{"formula": "RuCuAl2", "sg": "Fm-3m", "xc": "optB88-vdW", "density of states within about 0.2 eV of the Fermi level [states/eV per atom]": 0.418, "mean Fermi velocity [10⁵ m/s]": 6.738}
{"formula": "InAlGaAs2P", "sg": "Cm", "xc": "PET-OMAD-S (machine-learned potential)", "volume [Å³/atom]": 23.7}
{"formula": "SiGe4C", "sg": "P3m1", "case": "1.5 GPa", "xc": "DFT (LDA)", "volume [Å³/atom]": 17.6}
{"formula": "TaNb3Mo4", "sg": "Pmmm", "case": "+0.8% uniaxial strain parallel to [010]", "xc": "r2SCAN+SOC", "density of states within about 0.2 eV of the Fermi level [states/eV per atom]": 0.589, "energy relative to the unstrained cell [meV/atom]": 0.644, "uniaxial stress, positive in tension [GPa]": 1.471}
{"formula": "La4N2S3", "sg": "C2/c", "case": "-1.5% uniaxial strain parallel to [010]", "xc": "DFT (r2SCAN)", "volume [Å³/atom]": 23.7}
{"formula": "BaSrCaTeO6", "sg": "Cm", "xc": "DFT-PBEsol", "mean distance from the Ca site to its 6 nearest neighbours [Å]": 2.264}
{"formula": "MgAu2AgAl2", "sg": "P-3m1", "xc": "r2SCAN+SOC", "density of states within about 0.2 eV of the Fermi level [states/eV per atom]": 0.223}
{"formula": "Co2ZrGe2", "sg": "I4/mmm", "case": "-1.6% (110) biaxial strain", "xc": "HSE03", "calculated band gap [eV]": 0.00}
{"formula": "MgZn3S2Se2", "sg": "R3m", "xc": "DFT-PBEsol", "energy of formation [eV/atom]": -0.85}
{"formula": "Li2HgSiTe4", "sg": "I-42m", "xc": "HISS", "mean electron mass [m_e]": 0.16}
{"formula": "YNiCu", "sg": "P-6m2", "xc": "DFT-PBEsol", "lattice constant a [Å]": 4.056, "lattice constant c [Å]": 3.606, "density [g/cm³]": 6.824, "mean distance to the nearest neighbour [Å]": 2.546}
{"formula": "Sr2YScAg4Zn2", "sg": "C222", "xc": "AM05", "energy of formation [eV/atom]": -0.15}